Calculated properties

fluorinated α-Al2O3(0001), with 15.3 bridging F per nm², band of the skeletal bend at Al bonded to three F and three O (mixed with the symmetric Al-F stretch of F bonded to two Al; motion of the slab's own bonds; one mode per cell), 1.4 nm² cell; PBEsol (remark: not checked against measurements; less sure, as it couples to atoms that were held); infrared intensity I_⊥ (per cell, field perpendicular to the surface plane) 660 km/mol
polar orthorhombic (Pca21) Hf0.5Zr0.5O2 with Si on 6.25% of the cation sites, stress-free, one quasi-random Hf15Zr15Si2O64 cell, uniform polarization reversal with the polar and spacer layers swapping roles; HSE06 on r²SCAN+rVV10 geometries (remark: another path to the same state is lower); computed band gap (at the transition state) 6.04 eV
reaction Si2* → 2 Si* on Al-terminated γ-TiAl(110); harmonic transition-state theory on RPBE//rev-vdW-DF2 (remark: the saddle has no imaginary mode on a rigid slab); log10(k_f/s⁻¹) at 200 °C 7.8; log10(k_f/s⁻¹) at 300 °C 8.7; log10(k_f/s⁻¹) at 400 °C 9.4; common logarithm of the rate constant of the back reaction in s⁻¹ per site, at 300 °C and unit coverages 12.0
a Ge dangling bond (backed by three Ge) near the interface of GeO2 on Ge(001), 0.9 Å into the Ge from interface 1, total charge 0, reaction: Ge• + HF → Ge-F + H; r²SCAN+rVV10 (remark: one path at one site in one model; may include a change elsewhere in the stack; the end is hardly a minimum; not checked against measurements); reaction energy (negative = exothermic) 1.83 eV
a-Si3N4 with 4.3 NH2/nm² and 4.3 NH/nm², bis(ethylbenzene)molybdenum adsorbed on a full inhibitor layer of acetic acid (bound by AcOH + NH2* → C2H3O2* + NH3; 4.3 per nm²), less one molecule per cell,, surface cell area 1.16 nm²; transition-state theory on r²SCAN+rVV10 (remark: not checked against measurements; one patch of a glass that a learned potential made; the slab has a lower form; with estimated vibrations); Arrhenius E_a for molecular desorption at 250 °C 0.96 eV; log10 of the pre-exponential factor for molecular desorption in s⁻¹ at 250 °C 18.4; log10(k_des/s⁻¹) for molecular desorption at 150 °C 7.0; log10(k_des/s⁻¹) for molecular desorption at 250 °C 9.2; log10(k_des/s⁻¹) for molecular desorption at 350 °C 10.7
decomposition of surface-bound MoCl4 to surface-bound MoCl3 and Cl on Mo(110) with 23.2 coadsorbed B atoms per nm², supercell area of 1.12 nm²; rev-vdW-DF2 (remark: the barrier may be too low, as DFT didn't follow the whole path); TS Mo···Cl distance (bond cleavage) 3.51 angstrom; modulus of the imaginary harmonic frequency of the transition structure on a rigid slab 157 cm-1; net atomic Bader charges summed over the adsorbate in the transition state -0.53 e; E_ZPE(TS) − E_ZPE(IS) -0.02 eV
amorphous In-Zn oxide (In:Zn = 1:5), Zn atom (bonded to 4 O; 2.45 Å from the defect) at interstitial H (charge +1; as a hydroxyl; nearest metals Zn at 2.4 Å, Zn at 2.4 Å, Zn at 2.4 Å, Zn at 2.5 Å and Zn at 2.5 Å); HSE06 on r²SCAN geometries (remark: such values missed their lab check; a learned potential made the glass); ⁶⁷Zn quadrupolar coupling constant C_Q 8.1 MHz
P42/nmc tetragonal ZrO2, Sr on 3.12% of cation sites, compensating O vacancies on 1.56% of O sites, epitaxial constraint: polar phase (111), biaxial strain +2%, orientation of lowest energy for this phase, 1 SQS, Zr31SrO63; HSE06 on r²SCAN+rVV10 geometries (remark: not checked against measurements; the tetragonal cell is distorted, and is tetragonal only on average); computed band gap (counting any defect levels) 5.23 eV
Cu (copper) (Fm-3m), atomic F adsorbate on the (100)-oriented surface, step-site F bonded to 1 step-edge Cu plus 2 step-bottom Cu, non-reconstructed (9 -1 1) slab, steps ∥ [011], 11.4 Å terraces, 7.6 Å of step per adsorbate; PBEsol; vertical distance above the unrelaxed step edge 0.01 angstrom; lateral position relative to the bulk-terminated step edge (lower-terrace side positive) 1.85 angstrom; nearest F–Cu separation 1.98 angstrom
an O vacancy in amorphous In-Ga-Zn oxide (In:Ga:Zn = 2:1:1), 171-atom sample no. 5; HSE06 (remark: a learned potential made the glass; not checked against measurements; the RPA puts such levels lower in energy; corrected for the glass's own relaxation); thermodynamic (+2/0) level measured downwards from the conduction band minimum, with the site optimized separately for each charge state 0.06 eV
Mo3Si thermal ALD with alternating MoO2Br2 and SiH2I2 pulses, MoO2Br2 first, on Si-terminated Mo3Si(110), doses: 10 Pa for 2 s then 100 Pa for 10 s, with 5 s purges; a mean-field microkinetic model on r²SCAN+rVV10//rev-vdW-DF2 (worse than guessing on published processes) (remark: this model missed its lab check; some by-products' volatility is assumed; saturation is unsure, as dense layers rebuild the surface; no growth of Mo3Si, with solid SiO2 favoured; that may be false, as this functional puts deposition too far uphill); net growth per cycle (GPC) of Mo at 200 °C 0.00 atoms/nm²; net growth per cycle (GPC) of Si at 200 °C 0.00 atoms/nm²; net growth per cycle (GPC) of Mo at 300 °C 0.00 atoms/nm²; net growth per cycle (GPC) of Si at 300 °C 0.00 atoms/nm²; net growth per cycle (GPC) of Mo at 400 °C 0.00 atoms/nm²; net growth per cycle (GPC) of Si at 400 °C 0.00 atoms/nm²
zinc-blende ZnSe (F-43m), interstitial Si; r2SCAN; closest silicon–zinc distance, charge state +1 2.36 angstrom; closest silicon–selenium distance, charge state 0 2.17 angstrom; closest silicon–zinc distance, charge state -1 2.25 angstrom